{"compound": "Ti3NbAl2", "space_group": "P-3m1", "method": "anisotropic Eliashberg theory in PBEsol", "superconducting temperature by anisotropic Eliashberg theory [K]": 5.2}
{"compound": "LuMo6S8", "space_group": "R-3, rhombohedral", "method": "anisotropic Eliashberg theory in PBEsol", "superconducting temperature by anisotropic Eliashberg theory [K]": 1.9, "experiment": "superconducting temperature 2.2 K (PbMo6S8 type)"}